Compound; Symmetry; Method; Remark; Magnetic moment [Bohr magnetons per atom]
Mo3ScBa4F20; P-1; r2SCAN+U; the magnetic order is undecided; 0.11
NaPd8; I4/mmm; DFT (r2SCAN); the magnetic order is undecided; 0.06
CuPtIrZr; Pmmm; DFT (r2SCAN); -; 0.00
Co2KF6; Cm; r2SCAN+U; -; 0.00
Zn3RhRuSr; P6/mmm; DFT (r2SCAN); -; 0.00
anhydrous magnesium sulfate; I4_1/amd; hybrid DFT (HSE06); -; 0.00
ScCuPN3; Cc; hybrid DFT (HSE06); -; 0.00
ScGaO3; P63/mmc; hybrid DFT (HSE06); -; 0.00
CrICl2; C2/m; r2SCAN+U+rVV10; -; 0.00
PtBi2O2Br4; C2/m; r2SCAN+rVV10; -; 0.00
CoNi2K2F9; P4/nmm; r2SCAN+U; -; 0.00
Rh6WVB2; Fm-3m; DFT (r2SCAN); -; 0.31
TcCu2Cl6; R-3; r2SCAN+rVV10; -; 0.00
Al2CaSb2O7; R32; DFT (r2SCAN); -; 0.00
Be23Ca3Si4; P321; DFT (r2SCAN); -; 0.00
Re4LiNa3O16; P-1; hybrid DFT (HSE06); -; 0.00